trigonal CHf2N4 (space group P-3m1), Zr-on-Hf substitution, 1 of 8 replaced
functional: DFT (r2SCAN)
a-axis lattice constant: 3.519 angstrom
c-axis length: 8.041 angstrom
mean distance between the dopant and its 4 nearest neighbours: 2.118 angstrom
relative variation of the volume per atom: 0.274 %

monoclinic NbPdTe2 (space group P21/c)
functional: r2SCAN+D3(BJ)
a-axis lattice constant: 8.318 angstrom
b-axis lattice constant: 6.381 angstrom
c-axis length: 8.356 angstrom
ρ: 7.763 g/cm^3
average nearest-neighbor distance: 2.687 angstrom
interaxial angle β in the conventional cell: 118.7 deg

L10 NiFe (space group P4/mmm), Sn substituting for Ni, 6.25% Sn
functional: DFT (PBEsol)
a-axis lattice constant: 2.482 angstrom
c-axis length: 3.585 angstrom
mean distance between the dopant and its 12 nearest neighbours: 2.589 angstrom
relative variation of the volume per atom: 2.426 %

trigonal Br6Li2Pd (space group P-31m)
functional: r2SCAN+D3(BJ)
a-axis lattice constant: 6.481 angstrom
c-axis length: 6.260 angstrom

tetragonal CoNi2Pt3Si6 (space group P4mm), Fe-on-Ni substitution (site 1 of 2), 1 of 8 replaced
functional: DFT (r2SCAN)
a-axis lattice constant: 3.282 angstrom
c-axis length: 14.48 angstrom
mean distance between the dopant and its 10 nearest neighbours: 2.522 angstrom
relative variation of the volume per atom: -0.212 %

trigonal Cd7Se5Te3Zn (space group P3m1), P-on-Se substitution (site 3 of 5), 1 of 15 replaced
functional: DFT (r2SCAN)
a-axis lattice constant: 4.379 angstrom
c-axis length: 29.08 angstrom
mean distance between the dopant and its 4 nearest neighbours: 2.498 angstrom
relative variation of the volume per atom: -0.696 %

double perovskite GeLa2MgO6, Li-on-Mg substitution, 1 of 7 replaced
functional: DFT (r2SCAN)
a-axis lattice constant: 5.524 angstrom
c-axis length: 13.31 angstrom
mean distance between the dopant and its 6 nearest neighbours: 2.071 angstrom
relative variation of the volume per atom: -0.033 %

tetragonal As2BaLi2 (space group I4/mmm), Mg-on-Li substitution, 1 of 18 replaced
functional: DFT (r2SCAN)
a-axis lattice constant: 4.543 angstrom
c-axis length: 10.78 angstrom
mean distance between the dopant and its 4 nearest neighbours: 2.671 angstrom
relative variation of the volume per atom: 0.859 %